Simulation summary

1. alpha-GeTe: DFT-LDA lowest Γ-point phonon frequency excluding acoustic modes (imaginary reported as negative) 85.00 cm-1
2. Ti2ZnN (P63/mmc): r2SCAN meta-GGA ρ(300 K) 35.2 micro-ohm cm
3. TiMoZn4 (F-43m): SevenNet-0 (machine-learned potential) lowest Γ-point phonon frequency excluding acoustic modes (imaginary reported as negative) 54.98 cm-1
4. TaWMo2 (Cmmm): r2SCAN+D3(BJ)-ATM E_f -0.07 eV atom⁻¹
5. hexagonal Mg3BN3, under biaxial strain of +1.5% in the (0001) plane, other dimensions fixed: DFT (PBEsol) strain energy Es 3.943 meV per atom, average in-plane stress (tensile positive) 3.432 GPa
6. MgYPdRh (F-43m): HSE06 hybrid DFT theoretical band gap 0.00 eV
7. ZrRh2Ni (P4/mmm): GAM volume per atom 15.0 Å3/atom
8. ordered Sn0.75Ge0.25O2 (Cmmm): HSE06 hybrid DFT theoretical direct gap Eg,dir 2.868 eV